crystal  functional  remark  result
one Na atom adsorbed on a freestanding 1H-MoS2 monolayer bearing one upper-surface V_S, at 6% biaxial tension  HSE06+rVV10 on r²SCAN+rVV10 geometries  not checked against measurements  permeation barrier through the sheet from the upper side, relative to the adsorption site where the atom lands 2.54 eV; energy barrier for penetration through the sheet from below, measured from the landing site 2.72 eV
1T-HfSe2 monolayer, free-standing, with one top-side Se point vacancy and one V atom  rev-vdW-DF2 on r²SCAN+rVV10 geometries  not checked against measurements; may not be converged  permeation barrier through the sheet from the upper side, relative to the adsorption site where the atom lands 1.25 eV; energy barrier for penetration through the sheet from below, measured from the landing site 1.85 eV
one Se atom on free-standing graphene with a trivacancy  rev-vdW-DF2 on r²SCAN+rVV10 geometries  r2SCAN+rVV10 missed the one such barrier measured; bonds of the sheet break open; only between two bound sites, not for getting free; assumes that the spin changes freely; partly strain, at r2SCAN+rVV10's lattice constant  activation barrier for migration from the landing site through the 2D layer 1.26 eV
one C atom on free-standing monolayer 1H-WSe2 with one Se vacancy in the upper face  RPBE-D3(0) on r²SCAN+rVV10 geometries  r2SCAN+rVV10 missed the one such barrier measured; bonds of the sheet break open; only between two bound sites, not for getting free; partly strain, at r2SCAN+rVV10's lattice constant  permeation barrier from above, referenced to the landing site 4.84 eV; penetration barrier from the landing site, approaching from below 0.82 eV
one Ca atom on a free-standing 1H-MoSe2 sheet with an O impurity on one Se site of the upper surface  HSE06+rVV10 on r²SCAN+rVV10 geometries  not checked against measurements; assumes that the spin changes freely  permeation barrier through the sheet from the upper side, relative to the adsorption site where the atom lands 3.90 eV; energy barrier for penetration through the sheet from below, measured from the landing site 2.90 eV; barrier to cross the sheet from its most stable binding site 3.93 eV
one Ca atom on free-standing monolayer 1H-NbS2 with one S vacancy in the upper face  r²SCAN+rVV10 on rev-vdW-DF2 geometries  not checked against measurements; noisy, as this method makes the sheet falsely magnetic  permeation barrier through the sheet from the upper side, relative to the adsorption site where the atom lands 4.24 eV; energy barrier for penetration through the sheet from below, measured from the landing site 4.24 eV
one Si atom on freestanding graphene with a 21.8° 5-7 tilt boundary  r²SCAN+rVV10  r2SCAN+rVV10 missed the one such barrier measured; bonds of the sheet break open; a lower site may be missing; the atom probably desorbs more easily than it passes  activation barrier for migration from the landing site through the 2D layer 4.02 eV
single Cs atom on freestanding 1H-MoSe2 monolayer with two adjacent Se column vacancies (four Se atoms missing)  RPBE on r²SCAN+rVV10 geometries  not checked against measurements  ΔE‡ for passage through the sheet, relative to the landing site 3.51 eV
single Cd atom on freestanding 1H-WS2 monolayer with two adjacent S vacancies in the top S layer  RPBE on r²SCAN+rVV10 geometries  not checked against measurements; assumes that the spin changes freely  permeation barrier through the sheet from the upper side, relative to the adsorption site where the atom lands 5.96 eV; energy barrier for penetration through the sheet from below, measured from the landing site 6.54 eV
one Cl atom on free-standing monolayer h-BN with a single B vacancy whose 3 rim atoms are replaced by O  RPBE-D3(0) on r²SCAN+rVV10 geometries  r2SCAN+rVV10 missed the one such barrier measured; bonds of the sheet break open; the atom probably desorbs more easily than it passes; partly strain, at r2SCAN+rVV10's lattice constant  activation barrier for migration from the landing site through the 2D layer 3.38 eV
Cs single atom on defective free-standing 1H-WS2 monolayer with a seven-atom vacancy (1 W + its 6 S neighbours)  r²SCAN+rVV10  not checked against measurements; the empty opening is metastable; leaving the opening costs more  ΔE‡ for passage through the sheet, relative to the landing site 1.87 eV